Calculated properties

BaHfTe3 [Cmcm]
functional: DFT (r2SCAN)
volume per atom: 33.9 Å^3/atom

ScSbO4 [I41md]
functional: r²SCAN+rVV10
CB to CB+1 separation ΔE at the CBM k-point: 1.79 eV
minimum VB1–VB2 splitting over states near the VBM: 0.34 eV
hole effective mass in the lightest direction: 1.86 mₑ
hole effective mass in the heaviest direction: 1.89 mₑ
splitting between the spin-up and spin-down valence band maxima: 0.00 eV
energy separation between the highest and second-highest valence bands at the VBM k-point: 0.37 eV